Computed values

We ran r2SCAN+rVV10 on SiH₃(NiPr₂) on the dehydroxylated, siloxane-bridged α-quartz SiO₂(0001) surface (coverage 0.70 per nm², intact) (remark: not checked against measurements) and found that its adsorbate binding energy Eb (more negative = stronger binding) is -0.45 eV.
We ran HSE06 ΔSCF on r2SCAN geometries on a Ga interstitial in monoclinic InGaZnO₄ [P2/m] (Ga and Zn ordered in rows, charge +1, on the In site with 6 O at 2.15 to 2.21 Å, atom: O with 2 Ga at 2.01 Å, 1 In at 2.10 Å and 2 Zn at 2.20 to 2.45 Å, 2.1 Å from the defect) (remark: such values missed their lab check; metastable, as the same atoms form a lower defect) and found that its O 1s core-level shift relative to the same site in the perfect crystal is 0.76 eV and its O 1s core-level shift with respect to the site-averaged pristine bulk value is 1.04 eV.